First-principles data

Calculations on the B-Al pair (B(N)–Al(B)) in h-boron nitride (at the measured lattice, charge -1, spin 1/2, about Cs symmetry, nucleus: B with 2 N at 1.46 Å and 1 B at 1.62 Å, 1.62 Å from the atom with the most spin, mean of 2 alike) with hybrid DFT (HSE06) (remark: in a test radical the isotropic part was over 25% off the all-electron value) yield an isotropic component of the boron-11 hyperfine interaction of -18.4 MHz and an A_dip(¹¹B) (A∥ = A_iso + 2A_dip) of 4.38 MHz.